Computed values

Compound  Symmetry  System  Method  Density of states within about 0.2 eV of the Fermi energy [states/eV per atom]  avg. Fermi velocity v_F [10⁵ m/s]
rock-salt GaP  Fm-3m  -  SCAN  0.516  8.224
Ir  -  -1.6% equibiaxial strain in (111)  HSEsol  0.690  9.817